With r2SCAN+SOC, we obtain for WMo₂Ru₃ in P-6m2 an E_form of 0.1 eV atom⁻¹.